Computed values

Within DFT-r2SCAN, PbLu15Ti16O56 [Cm] is found to have an energy relative to competing phases of 25 meV per atom.

Within DFT-r2SCAN, Mg5Ba5Li4K6H30 [P1] is found to have an energy relative to competing phases of 50 meV per atom.